DFT results

LDA predicts that intermetallic ThCoNiGa2 (No. 129) has a ρ_calc of 10.29 g cm⁻³, a decomposition energy (negative if stable) of 6 meV per atom and a total density of states (TDOS) at EF of 0.83 per eV per atom.
r²SCAN gives the point defect He_{i} in calcium chromium nitride Ca3CrN3 (No. 176) a change in the cell's net magnetic moment due to a single helium interstitial of 2 Bohr magnetons.
r2SCAN+rVV10 predicts that the point defect V_{Se}× in MgAlSbSe (No. 160) has a total magnetic moment change ΔM upon vacancy formation of 0.00 Bohr magnetons.
r²SCAN gives perite (PbBiO2Cl) a rigidity modulus of 24 GPa and an E-modulus of 62 GPa.